DFT results

zinc-blende gallium antimonide (space group F-43m), Ga<sub>Sb</sub>-H<sub>i</sub> pair, charge -1, atom: Sb with 4 Ga at 2.64 to 2.68 Å, 4.0 Å from the defect | PBEsol ΔSCF on r²SCAN geometries (remark: such values missed their lab check, which had only other elements; one k-point can split like atoms by about 0.3 eV) | ΔE<sub>B</sub>(Sb 3d) relative to the perfect crystal -0.26 eV
germanium-I, Sb<sub>Ge</sub>-V<sub>Ge</sub> pair, at the measured lattice, charge -3, atom: Sb with 6 Ge at 2.66 to 3.28 Å, part of the defect | HSE06 ΔSCF on r²SCAN geometries (remark: such values missed their lab check, which had only other elements; one k-point can split like atoms by about 0.3 eV) | Sb 3d binding energy minus that of antimony substituting for germanium in charge state +1 -1.39 eV